Simulation summary

At the PBEsol level, SrScSn(100) (space group #129) (t_film = 7.2 Å) shows a theoretical band gap of 0.00 eV.
According to HSE12, a (001) film of CaPtH4 (about 10 Å thick (on the ordered crystal's own axes)) has an electron affinity of 4.24 eV.
At the GAM level, the neutral Y_Ag defect in Y3Ag3SnSe8 (space group #166) (30 atoms per supercell, pure elements as reference) (remark: doubtful: it includes the strain energy of another functional's geometry) shows a defect formation energy of -3.18 eV.
At the PBEsol level, the (11-20) surface of ZrNb3Al2C2 (space group P3m1) (6.3 Å film) shows a work function of 3.41 eV.
According to PBEsol, LiTl2TiCl6(10-10) (space group #148) (t_film = 4.0 Å) (remark: doubtful: the smearing may have much effect on the result) has an ionization potential of 3.96 eV.
According to HSE06, the In_Mg defect in magnesium aluminum oxide spinel (space group #227) (on 1 of 8 sublattice sites) has a theoretical widest gap near the Fermi level of 5.040 eV, a theoretical gap between filled and empty levels of 0.903 eV, a net spin moment of the cell of 1 μB and a largest spin moment on one atom of 0.157 μB.
According to PET-OMAD-S (machine-learned potential), Cs4BeP2 (space group R-3m) has an energy of formation of -0.37 eV per atom.
According to PBEsol, VZnPt7 (space group Imm2) has a theoretical band gap of 0.00 eV.
According to HSEsol, MgCu4P2(001) (space group #136) (t_film = 9.3 Å) (remark: doubtful: it includes the strain energy of another functional's geometry) has a surface energy of 1.04 J/m².
According to BEEF-vdW, a (010)-oriented film of La3RuSn (≈7-Å-thick layer, indices in the ordered crystal's lattice basis) has a density of states within about 0.2 eV of the Fermi level of 0.894 states/eV per atom.
At the r²SCAN level, the (11-20) surface of NbCoGe (space group P63mc) (4.0 Å film) shows a surface energy of 2.15 J/m².
At the PBE0 level, Cu2ZnSiSe2Te2 (space group #42) shows a theoretical widest gap near the Fermi level of 1.536 eV and a theoretical gap between filled and empty levels of 1.536 eV.
According to r²SCAN, Na2Tl3Br5 (space group #12) has a theoretical smallest direct gap of 3.174 eV.
According to PET-OMat-S (machine-learned potential), V3Cr (space group #71) (remark: without LO-TO splitting) has a top optical phonon of 281 cm⁻¹.
According to HSE06, a neutral Nb vacancy in Nb2V3Al (space group R-3m) (24-atom cell, from the pure elements) (remark: doubtful: it includes the strain energy of another functional's geometry) has a defect formation energy of 4.31 eV.
According to r²SCAN, Sr3Mg3Sn2O (space group #1) has a density of states within about 0.4 eV of the Fermi level of 0.234 states/eV per atom, a shear modulus (Hill average) of 21.62 GPa, a Young's modulus (Hill average) of 52.98 GPa, a highest zone-centre vibration of the computed cell of 449.4 cm⁻¹, an energy of mixing from Sr6Sn2O and Mg6Sn2O in the P-3m1 structure of -25.06 meV/atom and a Poisson's ratio (Hill average) of 0.225.